Simulation summary

Compound; Space group; Case; Theory; Remark; Result
La2Ni3MnGa4; P-4m2, no. 115; -; r²SCAN; -; bulk modulus B 95 GPa
V5Mn4Cu; P4/mmm, no. 123; at 3 gigapascals; vdW-DF-cx; -; density of states within about 0.2 eV of the Fermi energy 0.556 states/eV per atom
U3O8; Cmcm; -; rVV10+U; -; net magnetic moment μ 0.18 μB/atom
SrPt2SnGe; P4/nmm, no. 129; -; LDA; doubtful: it includes the strain energy of another functional's geometry; formation energy per atom -0.81 eV per atom